Computed values

| compound | space group | system | method | remark | result |
|---|---|---|---|---|---|
| NbPt₃ | I4/mmm, no. 139 | platinum-site palladium (site 1 of 2), 3.7% Pd | PBEsol | - | DOS near EF (about ±0.4 eV) 0.551 states/eV per atom |
| PtIrGeSi₃ | Cm, no. 8 | - | PBEsol | - | DOS near EF (about ±0.4 eV) 0.230 states/eV per atom |
| Fe₅AlSi₄ | P4/mmm, no. 123 | (101) surface, 10.8 Å film | BEEF-vdW | - | magnetization M 0.24 μB per atom |
| UFe₄Sn₂ | P4₂/mnm, no. 136 | (100) surface, 10.6 Å film | LDA | - | work function Φ 4.34 eV |
| NbVRu₂ | P4/mmm, no. 123 | (110) surface, 8.2 Å film | r2SCAN | - | specific surface energy 2.81 J m⁻² |
| K₂PbSSe | P1̄, no. 2 | selenium-site antimony, 1 in 6 | GAM | - | calculated largest energy gap near the Fermi level 0.814 eV; calculated energy separation between the highest filled and lowest empty states 0.054 eV |
| MgB | R3̄m, no. 166 | (112̄0) surface, 6.2 Å film | HISS | doubtful | DOS near EF (about ±0.2 eV) 0.235 states/eV per atom |
| Ta₂Nb₂C₃ | - | (112̄0)-oriented film, about 8 Å thick (on the ordered crystal's own axes), with V for the outermost Ta | HSE06 | - | calculated electronic band gap 0.00 eV |